With r2SCAN meta-GGA, we obtain for C at the (11-21)[1-100] symmetric tilt grain boundary in hcp Ru (substituting on the most open Ru site, one solute atom per 0.84 nm²) (remark: this method missed its lab check; the solute relaxes over 1 Å off that site) a segregation energy from interstitial solution in bulk ruthenium (negative when the solute is bound) of 0.79 eV.
Calculations on the etch step (*N)SiF3 + FNO(g) → *N(NO) + SiF4(g) (FNO breaking the last Si-N back bond; once the site has reacted with 2 HF) on amorphous Si3N4 with 4.3 F and 4.3 NH per nm² (at the Si that starts bonded to F at 1.57, F at 1.58, F at 1.58 and N at 1.67 Å, whose 1.67 Å bond breaks, 1.16 nm² cell) with transition-state theory on rev-vdW-DF2//r2SCAN+rVV10 (remark: r2SCAN+rVV10 missed its lab check on barriers; a lower path may exist; its edge-sharing tetrahedra may be unusually reactive; one patch of a glass that a learned potential made; one site of one small amorphous model; the surface is metastable, as it has a lower form) yield a log10(r/s⁻¹) for barrier crossing per vacant site from the gas at 1 Torr and 25 °C of -1.1, a log10(r/s⁻¹) for barrier crossing per vacant site from the gas at 1 Torr and 250 °C of -0.3, a log10(r/s⁻¹) for barrier crossing per vacant site from the gas at 1 Torr and 600 °C of 0.3, a log10 k (k in s⁻¹, reaction from the adsorbed state, 25 °C) of 3.4, a log10 k (k in s⁻¹, reaction from the adsorbed state, 250 °C) of 6.8 and a log10 k (k in s⁻¹, reaction from the adsorbed state, 600 °C) of 8.6.
With LDA on r2SCAN+rVV10 geometries, we obtain for a free-standing (011) film of 8 cation layers cut from polar orthorhombic (Pca21) HfO2 (polar axis c, at -3% biaxial strain, with 1 × (OH⁻ added on the positive face and H⁺ added on the negative face) per 35 Å² cell) (remark: not checked against measurements) an energy of the corresponding bulk at the same strain with respect to unstrained monoclinic (P21/c) bulk of 87.9 meV per cation.
Calculations on an O atom (bonded to 2 Ga and 1 Zn; 3.87 Å from the defect) at interstitial H (charge +1; as a hydroxyl; nearest metals Zn at 2.4 Å, In at 2.7 Å, In at 2.9 Å, Zn at 2.9 Å and In at 2.9 Å) in glassy InGaZnO₄ with r2SCAN meta-GGA (remark: not checked against measurements; a learned potential made the glass; includes a lasting rearrangement of the glass; without the cell's charged background, about 0.2 eV higher per unit of positive charge; with the core hole its sign may differ) yield an O 1s binding energy shift in the initial-state approximation, relative to the O mean in the pristine film of 0.68 eV and a change in the atom's initial-state O 1s binding energy on introducing the defect of -0.01 eV.
Calculations on the reaction Si-O + NH3 → Si-NH2 + H-O of one molecule with one Si-O bond in a-SiOCN containing 11 at.% H (Si₄₀O₄₀N₁₈C₁₀H₁₄ cell) (initial state with the molecule next to one representative site: d(Si–O) = 1.64 Å, ∠Si–O–Si = 114°, attacked Si neighbors 4 O, leaving O neighbors 2 Si) with r2SCAN+rVV10 (remark: the glass is a bond-switching model) yield a separation between the Si under attack and the departing O of 1.67 angstrom, a distance from the molecule-derived N to the attacked Si site of 1.97 angstrom, a separation of the migrating hydrogen from the molecule-derived nitrogen of 1.02 angstrom and a leaving O–transferred H separation of 2.56 angstrom.
With transition-state theory on HSE06-D3(BJ)//r2SCAN+rVV10, we obtain for bis(ethylcyclopentadienyl)ruthenium adsorbed on a full inhibitor layer of aniline (bound by aniline + OH* → C6H6N* + H2O; 2.7 per nm²) on amorphous TiO2 with 4.1 OH per nm² (1.46 nm² cell, gas at 10 Pa) (remark: not checked against measurements; one patch of a glass that a learned potential made; with estimated vibrations) a log10(θ) at adsorption-desorption equilibrium for the intact molecule, 250 °C, reactions ignored of -3.4.
Calculations on the gas-phase dissociative electron attachment e⁻ + HfCl3(OPh) → HfCl3⁻ + OPh with r2SCAN-D4//ωB97X-D3(BJ) (remark: not checked against measurements) yield a thermochemical threshold at 0 K of 3.34 eV.
With PBE0-D3(BJ)/SMD//B3LYP-D4 with no outer waters and a literature proton hydration energy, we obtain for the ionization equilibrium C₆H₈O₇ ⇌ H⁺ + C₆H₇O₇⁻ (aqueous) (ligand, in any protonation state: citrate) (remark: the same calculation in ωB97M-V/SMD missed its lab check; the method's mean absolute error on like measurements is 3.8 log units) an acid ionization constant (pK_a) at 25 °C of 5.4.
With rev-vdW-DF2, we obtain for the surface reaction OC(O)CFO_ads → CFC(O)O_ads + O_ads on single-crystal Cu(111) a C–O distance in the transition state, breaking bond of 2.42 angstrom, a ν_imag of the transition state (magnitude, slab frozen) of 38 cm-1, a q_ads(TS), net Bader charge of -1.62 e and a zero-point vibrational energy correction to the forward reaction barrier of -0.09 eV.
Calculations on an ordered monolayer of the alcohol C18H38O (R-OH → RO* + H*, R = octadecyl, H* on a surface anion) on bare (0001) surface of α-Al₂O₃ (coverage 5.11 molecules nm⁻², 1 per surface cell) with r2SCAN+rVV10 on rev-vdW-DF2 geometries (remark: this kind of calculation missed its lab check; such changes were mostly too negative) yield a ΔΦ (vacuum level shift, no band bending) of 1.05 eV.
With r2SCAN+rVV10, we obtain for Sn(NMe2)4 adsorbed on Si(100)-(2×1), with one H on each dimer atom (coverage 0.85 per nm², intact) (remark: at best metastable, as a reacted form is lower in r2SCAN+rVV10) an E_def,surf of 0.01 eV, an adsorbate distortion energy of 0.04 eV, an adsorbate-surface interaction energy relative to the deformed fragments of -0.66 eV and an Ec^nl contribution to E_ads of -0.55 eV.
Calculations on the band of the bend of OH bonded to Si (the highest in wavenumber of 3 such; one mode per cell) at the reacting site after the step Mo(CO)6 → Mo(CO)5* + CO on α-cristobalite SiO₂(101) with a single-silanol density of 4.9 nm⁻² (computational cell 1.6 nm² in area) with DFT (PBEsol) (remark: such values missed their lab check in r2SCAN+rVV10; the product may have lower forms) yield a harmonic vibrational frequency of 963 cm-1.
With transition-state theory on r2SCAN+rVV10, we obtain for bis(ethylcyclopentadienyl)ruthenium adsorbed on a full inhibitor layer of ethanol (bound by EtOH + OH* → C2H5O* + H2O; 4.7 per nm²), less one molecule per cell, on a-Ta₂O₅ with an OH site density of 4.7 sites/nm² (1.27 nm² of surface per supercell) (remark: not checked against measurements; one patch of a glass that a learned potential made; the slab has a lower form; with estimated vibrations) an Arrhenius activation energy of molecular desorption at 250 °C of 0.74 eV, a log10 of the desorption prefactor of the molecularly adsorbed species in s⁻¹ at 250 °C of 18.2, a log10 of the rate coefficient for molecular desorption in s⁻¹ at 150 °C of 9.4, a log10 of the rate coefficient for molecular desorption in s⁻¹ at 250 °C of 11.1 and a log10 of the rate coefficient for molecular desorption in s⁻¹ at 350 °C of 12.2.
With rev-vdW-DF2//r2SCAN+rVV10, we obtain for the etch step (*Ge)2(*GeH)GeH + HF(g) + H2O(g) → (*Ge)2GeHF + *GeH2 + H2O(g) (HF breaking the Ge-Ge dimer bond, with H2O as the proton's relay) on Ge(100)(2×1) with two H atoms per dimer (one on each Ge) (simulation box with 1.28 nm² in-plane area) (remark: r2SCAN+rVV10 missed its lab check on barriers) a ΔE‡ relative to the adsorbed reactants of 1.33 eV, a ΔE‡ measured from the separated reactants of 0.63 eV and a backward barrier from the surface-bound products of 1.23 eV.
With optB88-vdW//rev-vdW-DF2, we obtain for SiCl₃N(CH₃)₂ on a C54 TiSi₂(131) surface terminated by both Si and Ti atoms (indexed with a < b < c) (remark: the same calculation in rev-vdW-DF2 missed its lab check on binding energies) an adsorption free energy in the harmonic approximation at 200 °C and 10 Pa of 0.14 eV, an adsorption free energy in the harmonic approximation at 300 °C and 10 Pa of 0.43 eV and an adsorption free energy in the harmonic approximation at 400 °C and 10 Pa of 0.72 eV.
With r2SCAN-D4//ωB97X-D3(BJ), we obtain for the gas-phase dissociative electron attachment e⁻ + GaCl2(OPh) → GaCl2⁻ + OPh (remark: not checked against measurements) a thermochemical threshold at 0 K of -0.23 eV.